WVO4 [P2/c]; MACE-MPA-0 (machine-learned potential); lowest zone-center optical phonon frequency (negative if imaginary): -93.92 cm⁻¹
ZrSiC2 [P3m1], +2% biaxial strain in the (0001) plane, other dimensions held; MACE-MPA-0 (machine-learned potential); lowest zone-center optical phonon frequency (negative if imaginary): 47.75 cm⁻¹
orthorhombic SrTiO$_3$ [Imma, No. 74], -2.4% biaxial (001) strain at constant perpendicular cell length; PBE; lowest zone-center optical phonon frequency (negative if imaginary): 38.11 cm⁻¹; one-third of the trace of the high-frequency dielectric tensor: 6.277; static refractive index n(0) averaged over directions: 2.505; vs lab value: unstrained SrTiO3 (Pm-3m): refractive index = 2.49; unstrained SrTiO3 (perovskite, Pm-3m): electronic permittivity = 5.2
MnFe3 [P4/mmm]; MEAM (force field); lowest zone-center optical phonon frequency (negative if imaginary): 194.4 cm⁻¹
CuAu-I ordered GaInAs$_2$ [P$\bar{4}$m2, No. 115], (001)-plane biaxial strain: +0.5%; PET-OMat-S (machine-learned potential); lowest zone-center optical phonon frequency (negative if imaginary): 52.46 cm⁻¹
In2Ge2O7 [Fd-3m], at 2 GPa; PBEsol; lowest zone-center optical phonon frequency (negative if imaginary): 61.59 cm⁻¹; one-third of the trace of the high-frequency dielectric tensor: 4.712; static refractive index n(0) averaged over directions: 2.171; birefringence (n$_e$ − n$_o$): 0.000
tetragonal NbSiAs [P4/nmm, No. 129]; PET-OMAD-S (machine-learned potential); lowest zone-center optical phonon frequency (negative if imaginary): 116.2 cm⁻¹
tetragonal LiCrPO$_4$ [I$\bar{4}$, No. 82]; PET-OMat-S (machine-learned potential); lowest zone-center optical phonon frequency (negative if imaginary): 129.4 cm⁻¹
tetragonal Ga$_2$AlSb$_3$ [I$\bar{4}$m2, No. 119], -3% biaxial (001) strain at constant perpendicular cell length; PBEsol; lowest zone-center optical phonon frequency (negative if imaginary): 46.25 cm⁻¹
InGaN2 [P3m1], +1.5% biaxial strain in the (0001) plane; r2SCAN; lowest zone-center optical phonon frequency (negative if imaginary): 115.6 cm⁻¹
NiAs-type PtSn [P6$_3$/mmc, No. 194], ε_[11$\bar{2}$0] = -3%, uniaxial; r2SCAN; lowest zone-center optical phonon frequency (negative if imaginary): 73.74 cm⁻¹
orthorhombic PdAuAg$_2$ [Pmm2, No. 25]; PET-MAD-S 1.6 (machine-learned potential); lowest zone-center optical phonon frequency (negative if imaginary): 60.90 cm⁻¹
monoclinic InTaO$_4$ [P2/c, No. 13], keeping the GdTaO$_4$ lattice; CHGNet 0.3.0 (machine-learned potential); lowest zone-center optical phonon frequency (negative if imaginary): 65.74 cm⁻¹
trigonal In$_2$PAs [P3m1, No. 156], ε_[0001] = -1.5%, uniaxial; LDA; lowest zone-center optical phonon frequency (negative if imaginary): 41.87 cm⁻¹
orthorhombic SnSiO$_4$ [Cmmm, No. 65], (010)-plane biaxial strain: -1.2%; rigid-ion Morse (force field); lowest zone-center optical phonon frequency (negative if imaginary): -194.2 cm⁻¹
monoclinic Zn$_2$GaSc$_3$O$_8$ [Cm, No. 8]; SevenNet-l3i5 (machine-learned potential); lowest zone-center optical phonon frequency (negative if imaginary): 92.52 cm⁻¹
cubic La$_3$Al [Pm$\bar{3}$m, No. 221], keeping the La$_3$In lattice; PBE; lowest zone-center optical phonon frequency (negative if imaginary): 37.56 cm⁻¹
GaAl5P6 [P3m1], on the lattice of GaAl5As6; PBE; lowest zone-center optical phonon frequency (negative if imaginary): 59.42 cm⁻¹; one-third of the trace of the high-frequency dielectric tensor: 9.151; static refractive index n(0) averaged over directions: 3.025
trigonal TiS$_2$ [P$\bar{3}$m1, No. 164]; optB88-vdW; lowest zone-center optical phonon frequency (negative if imaginary): 126.2 cm⁻¹
V4MoCAs4 [P3m1]; PET-OMat-S (machine-learned potential); lowest zone-center optical phonon frequency (negative if imaginary): 80.64 cm⁻¹
CaF2-type NiSi$_2$, +1.8% shear, axes [001] and [110]; PET-OMat-S (machine-learned potential); lowest zone-center optical phonon frequency (negative if imaginary): 287.4 cm⁻¹
tetragonal YInP$_2$ [P4/mmm, No. 123]; rVV10; lowest zone-center optical phonon frequency (negative if imaginary): 38.28 cm⁻¹
hexagonal Cu$_2$SeTe [P$\bar{6}$m2, No. 187], ε_[0001] = +0.8%, uniaxial; PET-OMAD-S (machine-learned potential); lowest zone-center optical phonon frequency (negative if imaginary): 94.60 cm⁻¹
SrAuAs [P63/mmc]; vdW-DF-C09; lowest zone-center optical phonon frequency (negative if imaginary): 41.54 cm⁻¹
tetragonal Fe$_2$CoPd [P4/mmm, No. 123]; PBEsol; lowest zone-center optical phonon frequency (negative if imaginary): 149.2 cm⁻¹
tetragonal SnWTe$_8$ [P422, No. 89]; PBEsol; lowest zone-center optical phonon frequency (negative if imaginary): 29.17 cm⁻¹
rhombohedral K$_2$ClBr [R$\bar{3}$m, No. 166]; PET-OMat-S (machine-learned potential); lowest zone-center optical phonon frequency (negative if imaginary): 77.70 cm⁻¹
LiTl2InF6 [Fm-3m], +1% uniaxial strain along [001]; PBE; lowest zone-center optical phonon frequency (negative if imaginary): 43.40 cm⁻¹; one-third of the trace of the high-frequency dielectric tensor: 3.070; static refractive index n(0) averaged over directions: 1.752; birefringence (n$_e$ − n$_o$): 0.000
hexagonal Mn$_6$IrNi [P$\bar{6}$m2, No. 187]; MACE-MPA-0 (machine-learned potential); lowest zone-center optical phonon frequency (negative if imaginary): 95.07 cm⁻¹
WTe2, sheet; rSCAN; lowest zone-center optical phonon frequency (negative if imaginary): 122.3 cm⁻¹
Mn2NAs [P-6m2]; SevenNet-l3i5 (machine-learned potential); lowest zone-center optical phonon frequency (negative if imaginary): -278.6 cm⁻¹
monoclinic As$_3$Sb [Pm, No. 6], pressure: 2 GPa; LDA; lowest zone-center optical phonon frequency (negative if imaginary): 63.91 cm⁻¹